Compound	Space group	System	Theory	Remark	Result
beta-Si3N4	-	Al_{Si}-Al_{Si} pair, charge -1, spin 1/2, about Cs symmetry, nucleus: N with 3 Si at 1.74 to 1.75 Å, 2.84 Å from the atom with the most spin, mean of 2 alike	HSE06	-	p-orbital spin population in the atom's PAW sphere 0.057 electrons
amorphous Al2O3 on amorphous InGaZnO4	-	Al atom (bonded to 3 O at 1.78 to 1.79 Å and 2 F at 1.88 to 1.92 Å; bonded to the added F; 3.6 Å into the amorphous Al2O3 from the interface) at an O vacancy with added 2 F (charge 0; 2.3 Å into the amorphous Al2O3 from the interface) in a stack	PBEsol ΔSCF on HSE06 geometries	atoms' shifts narrowly missed their lab check; one small model of the interface; the frozen core made Al's shifts 12% off in test molecules	Al 2p BE shift vs. the same atom without the defect 0.94 eV; initial-state component of the Al 2p CLS vs. the same atom in the defect-free cell 0.82 eV; ΔEB^final(Al 2p), screening term only, vs. the same atom without the defect 0.12 eV
unsupported 5-cation-layer HfO2 (101) slab cleaved from the tetragonal P42/nmc phase	-	indexed on a 3.6 × 3.6 × 5.2 Å cell, with 4 × (O added as a peroxide) on each face per 45 Å² cell	r2SCAN+rVV10	not checked against measurements; only metastable; rough	triplet energy relative to the singlet 3.2 eV
amorphous In2O3 (a-In2O3)	-	O atom (bonded to 4 In at 2.14 to 2.21 Å), defect-free, quenched sample 7	r2SCAN with semicore states	such values missed their lab check; a learned potential made the glass	NQCC C_Q for ¹⁷O 1.49 MHz
wet-etch step in which HF in water breaks the Ge-Si bond of the SiGe cluster model Ge(SiH3)(OH)2-SiH3	-	4 further explicit waters, etchant at 1 mol/L, direct path with no adduct	ωB97M-V/SMD//B3LYP-D4	this method missed its lab check; the change with temperature is unreliable; ωB97M-V's barriers for Ge and SiGe are far above those from measured etch rates	effective activation Gibbs energy at 80 °C (maximum rise above the lowest preceding minimum, reactants included) 158.5 kJ mol⁻¹; lg(k/s⁻¹) per bond from Eyring theory at 80 °C and c(etchant) = 1 mol/L -10.6
Ni	Fm-3m	S bound to a monovacancy, ferromagnetic, vacancies in equilibrium, under 1 bar of S2, if no compound forms	r2SCAN on rescaled RPBE geometries	not checked against measurements; this functional tends to overestimate metals' moments	log₁₀ solubility of S (S/host atomic ratio) at 100 °C -3.2; log₁₀ solubility of S (S/host atomic ratio) at 400 °C -3.0; log₁₀ solubility of S (S/host atomic ratio) at 800 °C -2.9
YAG (Y3Al5O12)	Ia-3d	interstitial Ag	HSE06	a lower state may be missing; this method missed its lab check on levels	zero-phonon transition energy for electron capture by the q = +2 defect 4.99 eV; relaxation energy for electron capture in charge state +2 1.11 eV; average phonon energy for electron capture in charge state +2 66 meV; lower bound to the Huang-Rhys S factor for electron capture at a centre in charge state +2 16.9; classical electron capture barrier ΔEb (initial charge +2) 3.36 eV; photoluminescence peak energy for radiative recombination of a conduction-band electron with the defect in charge state +2 3.87 eV
the aqueous cleavage of the Si-N bond of Si(NH2)2F-NHSiH3 (a cluster model of silicon nitride) by H3PO4	-	6 further explicit waters, etchant at 1 mol/L, associative path	LC-ωPBE-D3(BJ)/SMD//B3LYP-D4	this method missed its lab check	relative free energy ΔG of the adduct INT3 at 25 °C with the separated reactants as reference -50.6 kJ mol⁻¹; TS4 Gibbs energy ΔG referenced to the separate reactants at 25 °C (transfer of hydrogen) -54.9 kJ mol⁻¹; ΔG of adduct intermediate IM4 with respect to the separate reactants at 25 °C -70.0 kJ mol⁻¹; ΔG(INT5, adduct) at 25 °C relative to separated reactants -104.3 kJ mol⁻¹; free energy of the sixth transition state (Si-N bond breaking) relative to the isolated reactants at 25 °C -64.9 kJ mol⁻¹; G_rel of the product complex (25 °C, reference: infinitely separated reactants) -89.4 kJ mol⁻¹
bare AlN(10-10)	-	ordered monolayer of the sulfonic acid C18H38O3S (R-SO3H → RSO3* + H*, R = octadecyl, H* on a surface anion), 3.24 molecules per nm², 1 per cell	rev-vdW-DF2	-	number of gauche dihedrals in the tail chains 0 per cell; mean number of surface anchoring bonds 2 per molecule; average length of the bonds between the molecule's oxygen and surface aluminum 1.89 Å
amorphous phase of In-Ga-Zn-O with 1:1:4 cation stoichiometry	-	Zn atom (bonded to 4 O; 1.94 Å from the defect) at an O vacancy (charge +2; the missing O was bonded to 1 In and 2 Zn; nearest metals Zn at 1.9 Å, Zn at 2.2 Å, Zn at 2.6 Å, In at 3.0 Å and In at 3.4 Å)	r2SCAN	such values missed their lab check; a learned potential made the glass	⁶⁷Zn quadrupolar coupling constant C_Q 44.3 MHz; ηQ 0.40
bare molybdenum (110) substrate	-	band of the bend of CH bonded to two C and two Mo (mixed with the C-C stretch of CH bonded to two C and two Mo; the 6th highest in wavenumber of 7 such; 4 modes per cell) at the reacting site before the step C5H5* → C5H4* + H* (earlier: Cp is adsorbed alone), 1.1 nm² cell	r2SCAN+rVV10	such values missed their lab check in r2SCAN+rVV10	mean harmonic wavenumber weighted by IR intensity 899 cm-1
the reaction Al(CH3)3* → Al(CH3)2* + CH3* on Ru(0001) precovered with 2.5 acac per nm²	-	1.59 nm² cell, acac: acetylacetonate	harmonic transition-state theory on r2SCAN+rVV10//rev-vdW-DF2	the same calculation in rev-vdW-DF2 missed its lab check on clean surfaces' barriers; an adsorbed state may be short-lived; the barrier may be too low, as DFT didn't follow the whole path; the saddle is mainly another motion than the bond's breaking; may be too fast, as any rise to the separated fragments isn't counted	base-10 logarithm of the forward reaction rate constant in s⁻¹ at 200 °C 10.0; base-10 logarithm of the forward reaction rate constant in s⁻¹ at 300 °C 10.3; base-10 logarithm of the forward reaction rate constant in s⁻¹ at 400 °C 10.6
(101) surface of α-cristobalite SiO2 with a single-silanol density of 4.9 nm⁻²	-	etch step (*O)SiF3 + HCOOH(g) → *OH + SiF3(OCHO)(g) (HCOOH breaking the last Si-O back bond; once the site has reacted with 2 HF), 1.63 nm² cell	r2SCAN+rVV10	the saddle covers only a later part of the step; the saddle may be that of another motion	ΔZPE‡ (relative to the adsorbed state) -0.02 eV; zero-point correction to the barrier measured from the separated reactants 0.04 eV
BN	F-43m	Mg_{B}, charge 0, spin 1/2, about C3v symmetry, nucleus: N with 4 B at 1.56 to 1.57 Å, 2.34 Å from the atom with the most spin, mean of 3 alike	PBEsol on HSE06 geometries	-	a_iso(¹⁴N) 2.99 MHz; nitrogen-14 anisotropic hyperfine parameter (A∥ − a)/2 3.15 MHz; CQ(¹⁴N) 0.33 MHz; N↑ − N↓ in the atom's Voronoi cell 0.050 electrons
one boron atom introduced into the amorphous Ru50Ta50 structure	-	in one cell, at the highest saddle of the easiest endless path, with nearby atoms Ru 2.02, Ru 2.09, Ta 2.24, Ta 2.26, Ta 2.28, Ta 2.74, Ta 2.84 Å away, without zero-point energy	r2SCAN	not checked against measurements; a learned potential made the glass	activation energy for B permeation per atom, with respect to α-rhombohedral B 0.39 eV; diffusion activation energy ED 1.71 eV
cubic InP	F-43m	P_{In}, charge +1, spin 1/2, about C3v symmetry, nucleus: In with 4 P at 2.56 to 2.57 Å, 10.51 Å from the atom with the most spin, mean of 3 alike	HSE06	its structure isn't quite that of the measured centre	N↑ − N↓ in the atom's Voronoi cell 0.003 electrons; p-orbital spin population in the atom's PAW sphere 0.002 electrons
niobium nitride Nb2N	P-31m	V dissolved, rich limits set by the pure elements or spontaneous vacancies, ignoring other compounds	PBEsol on r2SCAN geometries	the same calculation in r2SCAN missed its lab check	equilibrium activation energy Q for diffusion via Nb vacancies in the Nb-rich limit, measured from its lowest-energy site 6.09 eV; activation energy for Nb-vacancy-mediated diffusion at equilibrium under N-rich conditions, referenced to the most stable site 4.48 eV
monoclinic ZrO2, space group P21/c, doped with neodymium (6.25% of cation sites) and containing 1.56% compensating oxygen vacancies	-	clamped to the polar phase's (111) plane at 0% biaxial strain, in its own lowest orientation, one quasi-random Zr30Nd2O63 cell	r2SCAN+rVV10	not checked against measurements	energy above the polar Pca2_1 film 59.8 meV per formula unit
gaseous AlH(SiMe3)	-	name: hydrido(trimethylsilyl)aluminium	G0W0@ωB97X-D3(BJ)//ωB97X-D3(BJ)	not checked against measurements	BE of occupied level 13 (levels counted from the highest, degeneracies grouped) 22.9 eV
cubic Y2O3	Ia-3	Fe_{Y}, on the Y site with 6 O neighbours at a mean 2.28 Å, net spin 4 μB at charge +1 and 5 μB at charge 0	HSE06	-	(+/0) CTL above the VBM 0.91 eV; (+/0) CTL below the CBM 4.75 eV
protolytic cleavage of a ligand from WCl6 by HN(CH3)2 yielding W(N(CH3)2)Cl5 and HCl in the gas phase	-	-	ωB97M-V//ωB97X-D3(BJ)	this method missed its lab check on transition metals' reaction enthalpies	reaction Gibbs energy ΔrG at 100 °C and 1 bar -40.5 kJ mol⁻¹; reaction Gibbs energy ΔrG at 200 °C and 1 bar -39.6 kJ mol⁻¹; reaction Gibbs energy ΔrG at 300 °C and 1 bar -38.9 kJ mol⁻¹; reaction Gibbs energy ΔrG at 400 °C and 1 bar -38.3 kJ mol⁻¹
cluster of 2 Fe atoms on the bare GaAs(110) surface	-	-	r2SCAN+rVV10	this method missed its lab check; reactions weren't searched for, so a lower one may exist	ΔE (surface-bond-breaking vs lowest-energy intact configuration) -0.58 eV
atomic Cl adsorbed on Si-terminated CoSi2(111) precovered with 1.3 iPr-amd per nm²	-	1.49 nm² cell, iPr-amd: N,N'-diisopropylacetamidinate	optB88-vdW//rev-vdW-DF2	the same calculation in rev-vdW-DF2 missed its lab check on clean surfaces	ΔE_ads (negative for stable adsorption) -3.41 eV
non-polar orthorhombic (Pbcn) ZrO2 with Sc on 3.12% of the cation sites and Cl on 1.56% of the anion sites	-	stress-free, one quasi-random Zr31ScO63Cl cell	r2SCAN+rVV10	-	effective coordination number of O 2.9; average length of bonds to O 2.096 Å
wet-etch step in which NH3 in water breaks the Si-O bond of the SiO2 cluster model Si(OSiH3)3-OH	-	3 further explicit waters, etchant at 1 mol/L, associative path	r2SCAN-D4/SMD//B3LYP-D4	this method missed its lab check; the change with temperature is unreliable	lg(k/s⁻¹) per bond from Eyring theory at 80 °C and c(etchant) = 1 mol/L -7.1
non-crystalline Zn2SiO4	-	reaction Zn-O + H2 → Zn-H + H-O of one molecule with one Zn-O bond, at one 3.36 Å bond picked for a low transition state, with the attacked Zn bonded to 3 O, and the leaving O to 1 Si and 2 Zn at angles of 65°, 113° and 139° to the bond	r2SCAN+rVV10	a learned potential made the glass; other bonds change too; reducing the cations instead may be far more favourable; the attacked bond doesn't fully break; counted from a lower form of the glass	ZPE(products) − ZPE(free reactant molecule) − ZPE(empty glass) 0.20 eV
a-InZnO (In:Zn = 5:1)	-	O atom (bonded to 3 In and 1 Zn; to 4 In without the defect; 3.21 Å from the defect) at interstitial H (charge +1; as a hydroxyl; nearest metals In at 2.7 Å, Zn at 2.7 Å, In at 2.8 Å, In at 2.9 Å and In at 3.2 Å)	r2SCAN	such values missed their lab check; a learned potential made the glass; includes a lasting rearrangement of the glass	NQCC C_Q for ¹⁷O 3.52 MHz; ηQ 0.32
decomposition of WF6* to WF5* + F* over silicon-terminated tetragonal WSi2(112) with preadsorbed tungsten (18.5 atoms/nm²)	-	1.24 nm² cell	rev-vdW-DF2	this method missed its lab check on clean surfaces' barriers; an adsorbed state may be short-lived; it may split as it lands; the layer is metastable; only an estimate, as no saddle converged	forward barrier Ea,fwd, referenced to the adsorbed reactant 0.03 eV
O interstitial near the SiO2/4H-SiC(11-20) interface	-	1.7 Å into the 4H-SiC from interface 2, bonded to 3 Si at charge +2, bonded to 1 C + 1 Si at charge -2	HISS	one site in one model; shallow levels aren't counted; includes a wider rearrangement of the stack; the defect moves or rebonds away from this site	equilibrium charge state for EF = E_VBM of 4H-SiC 2 e; most stable charge state when EF lies at the CBM of 4H-SiC -2 e
alpha-Al2O3	-	S_{O}, charge 0, C2 symmetry	HSE06 at r2SCAN's lattice	-	average S–Al bond length over 2 bonds to the defect S 2.092 Å
CoCl2(10-14)	-	reaction Co* + 2 Cl* + 2 H2O(g) → Co vacancy + Co(OH)2(g) + 2 HCl(g) at a top Co atom (originally bonded to 5 Cl), 1.49 nm² cell	r2SCAN+rVV10	this method missed its lab check on which materials etch	net reaction energy per atom removed 4.50 eV
cubic GaSb	-	Cl_{Sb}, charge +2, no free-carrier scattering, 1e20 defects/cm³	r2SCAN + T-matrix and Boltzmann transport	this method missed its lab check on dopants that give free carriers; rough, as an atom is too loosely held to be harmonic	⟨τph-def⁻¹⟩ at 0.5 THz (mass difference only) 0.027 ns⁻¹; ⟨τph-def⁻¹⟩ at 1 THz (mass difference only) 0.49 ns⁻¹; ⟨τph-def⁻¹⟩ at 1.5 THz (mass difference only) 4.8 ns⁻¹; ⟨τph-def⁻¹⟩ at 2 THz (mass difference only) 22 ns⁻¹; ⟨τph-def⁻¹⟩ at 3 THz (mass difference only) 11 ns⁻¹